DFT results

formula & space group & method & result \\
\hline
trigonal Zn6RuCa2 & P-3m1, trigonal & r²SCAN & elastic constant (C11) 110 GPa; elastic constant (C12) 34.5 GPa; elastic constant (C13) 59.9 GPa; elastic constant (C33) 106 GPa; elastic constant (C44) 34.3 GPa; elastic constant (C14) 18.6 GPa \\
Na2HPO4 & P21/c & r²SCAN & elastic constant (C11) 63.7 GPa; elastic constant (C12) 40.1 GPa; elastic constant (C13) 27.8 GPa; elastic constant (C22) 95.4 GPa; elastic constant (C23) 34.0 GPa; elastic constant (C33) 92.2 GPa \\
monoclinic W2Ba2N5 & C2/m, monoclinic & r²SCAN & elastic constant (C46) 16.1 GPa \\
monoclinic YKSiS4 & P21, monoclinic & r²SCAN & elastic constant (C46) -0.3 GPa \\
Er4PdGa12 & Im-3m & r²SCAN & elastic constant (C11) 168 GPa; elastic constant (C12) 50.9 GPa; elastic constant (C44) 61.4 GPa \\
triclinic P4S10 & P-1, triclinic & r2SCAN+rVV10 & elastic constant (C11) 17.1 GPa; elastic constant (C12) 7.2 GPa; elastic constant (C13) 5.2 GPa; elastic constant (C22) 21.3 GPa; elastic constant (C23) 4.0 GPa; elastic constant (C33) 22.4 GPa \\
YCu3(OH)6Cl3 & P-3m1 & r²SCAN & elastic constant (C11) 126 GPa; elastic constant (C12) 51.2 GPa; elastic constant (C13) 35.1 GPa; elastic constant (C33) 104 GPa; elastic constant (C44) 19.1 GPa; elastic constant (C14) 3.2 GPa \\
C14H26N2O12Zn & P-1 & r2SCAN+rVV10 & elastic constant (C24) 0.4 GPa; elastic constant (C25) -5.0 GPa; elastic constant (C26) 4.4 GPa; elastic constant (C34) -21.6 GPa; elastic constant (C35) -9.9 GPa; elastic constant (C36) 7.7 GPa \\
rhombohedral Ga4Ni3Sr3 & R3m, rhombohedral & r²SCAN & elastic constant (C11) 110 GPa; elastic constant (C12) 44.0 GPa; elastic constant (C13) 46.5 GPa; elastic constant (C33) 94.4 GPa; elastic constant (C44) 35.6 GPa; elastic constant (C14) 8.0 GPa \\
monoclinic Al11RuY & C2/m, monoclinic & r²SCAN & elastic constant (C46) -9.9 GPa \\
tetragonal Cu3PS4 & I-42m, tetragonal & r²SCAN & elastic constant (C11) 121 GPa; elastic constant (C12) 70.0 GPa; elastic constant (C13) 74.1 GPa; elastic constant (C33) 119 GPa; elastic constant (C44) 51.7 GPa; elastic constant (C66) 49.3 GPa \\
orthorhombic ZnNiTi & Cmcm, orthorhombic & r²SCAN & elastic constant (C44) 21.0 GPa; elastic constant (C55) 96.0 GPa; elastic constant (C66) 96.7 GPa \\